We ran HSE06 on interstitial H near the Al$_2$O$_3$/Ge(001) interface (6.8 Å into the Ge from interface 2, the lower (001) face of Ge against Al2O3, bonded to 2 Ge at charge +1, bonded to 1 Ge at charge -1) (remark: one site in one model; shallow levels aren't counted) and found that its q(E$_F$ = E$_{VBM}$), Ge is 1 e and its stable charge state with the Fermi level at the conduction band minimum of Ge is -1 e.
We ran HISS on interstitial H near the interface of GeO2 on Ge(110) (5.6 Å into the amorphous GeO2 from interface 2, bonded to 1 O at charge +1, bonded to 1 O at charge -1) (remark: one site in one model; shallow levels aren't counted; its rebonding leaves an atom further out short of a bond; the H stays a proton, with its electrons on the stack's own atoms) and found that its q(E$_F$ = E$_{VBM}$), Ge is 1 e and its stable charge state with the Fermi level at the conduction band minimum of Ge is -1 e.